- tetragonal Fe2As in P4/nmm: PBE+D3 polycrystalline shear modulus G 38.2 GPa, isotropic modulus of elasticity E 106 GPa, isotropic transverse contraction ratio 0.392, single-crystal elastic constant C11 210 GPa, single-crystal elastic constant C12 110 GPa, single-crystal elastic constant C13 145 GPa